Computed values

NaLi<sub>2</sub>As (space group Pnma) / r²SCAN+rVV10 / E<sub>form</sub>: -0.7 eV/atom
CaSb<sub>2</sub>O<sub>4</sub> (space group R-3m) / r²SCAN+rVV10 / E<sub>form</sub>: -1.9 eV/atom
P2S2F3 (space group Cm) / r²SCAN+D4 / E<sub>form</sub>: -1.5 eV/atom
RbTl<sub>2</sub>I<sub>3</sub> (space group I4/mmm) / HSEsol / E<sub>form</sub>: -1.0 eV/atom
Dy4MgBi5 (space group R-3m) / DFT (r2SCAN) / E<sub>form</sub>: -0.9 eV/atom
Li<sub>17</sub>Cr<sub>7</sub>O<sub>24</sub> (space group C2) / DFT (r2SCAN) / E<sub>form</sub>: -2.2 eV/atom
Cu<sub>2</sub>PdCl<sub>4</sub> (space group P4/mcc) / r²SCAN+rVV10 / E<sub>form</sub>: -0.6 eV/atom
cubic BAs (space group F-43m) / DFT (r2SCAN) / E<sub>form</sub>: -0.1 eV/atom
Ca<sub>2</sub>NpN<sub>2</sub> (space group P6<sub>3</sub>/mmc) / DFT (r2SCAN) / E<sub>form</sub>: -1.2 eV/atom
Sr2ZnWO6 (space group I4/m) / DFT (r2SCAN) / E<sub>form</sub>: -2.7 eV/atom
Na2NiBr4 (space group Cmmm) / r²SCAN+rVV10 / E<sub>form</sub>: -1.3 eV/atom
TaNbC<sub>2</sub> (space group R-3m) / DFT (PBE) / E<sub>form</sub>: -0.6 eV/atom
α-AgSbS<sub>2</sub> (space group C2/c) / DFT (PBE) / E<sub>form</sub>: -0.2 eV/atom; vs measured: AgSbS2 (phase not stated): formation enthalpy -103 kJ/mol, or -0.267 eV/atom (298 K, EMF)
Tl<sub>3</sub>AsSe<sub>3</sub> (space group R3m) / DFT (r2SCAN) / E<sub>form</sub>: -0.4 eV/atom
ErNiGe (space group Pnma) / DFT (PBE) / E<sub>form</sub>: -0.8 eV/atom
Na<sub>5</sub>ZnSiP (space group Pmm2) / LAK / E<sub>form</sub>: -0.1 eV/atom
KSnP (space group P6<sub>3</sub>mc) / HSEsol / E<sub>form</sub>: -0.4 eV/atom
KAgO2 (space group Cmcm) / DFT (r2SCAN) / E<sub>form</sub>: -0.8 eV/atom
MnNi<sub>2</sub>Zn (space group Fm-3m) / DFT (r2SCAN) / E<sub>form</sub>: -0.3 eV/atom
Ba<sub>2</sub>OBr<sub>2</sub> (space group Ibam) / DFT (r2SCAN) / E<sub>form</sub>: -2.7 eV/atom
Ba<sub>2</sub>Cd<sub>2</sub>I (space group P-6m2) / DFT (r2SCAN) / E<sub>form</sub>: -0.9 eV/atom
LiCaAlF<sub>6</sub> (space group P312) / r²SCANh / E<sub>form</sub>: -3.9 eV/atom
LuAgIn (space group P-62m), without spin polarization / DFT (r2SCAN) / E<sub>form</sub>: -0.4 eV/atom
Li4Ta2S7 (space group Cm) / DFT (r2SCAN) / E<sub>form</sub>: -1.3 eV/atom
CoMnMoO<sub>6</sub> (space group P-42<sub>1</sub>m) / PBE+U / E<sub>form</sub>: -1.7 eV/atom
PbSn(BO<sub>3</sub>)<sub>2</sub> (space group R-3) / DFT (r2SCAN) / E<sub>form</sub>: -2.1 eV/atom
Sc<sub>3</sub>V<sub>2</sub>F<sub>15</sub> (space group Pm) / r²SCAN+U / E<sub>form</sub>: -3.8 eV/atom
As2SeS2 (space group Cm) / r²SCAN+rVV10 / E<sub>form</sub>: -0.1 eV/atom
La<sub>5</sub>B<sub>2</sub>N<sub>6</sub> (space group C2/m) / DFT (r2SCAN) / E<sub>form</sub>: -1.5 eV/atom
K<sub>2</sub>Sm<sub>3</sub>H<sub>3</sub>S<sub>4</sub> (space group P-3m1) / DFT (r2SCAN) / E<sub>form</sub>: -1.7 eV/atom
Pd3SeS5 (space group P21) / r²SCAN+rVV10 / E<sub>form</sub>: -0.3 eV/atom
Ba<sub>3</sub>FeS<sub>5</sub> (space group I4/mcm) / DFT (r2SCAN) / E<sub>form</sub>: -1.8 eV/atom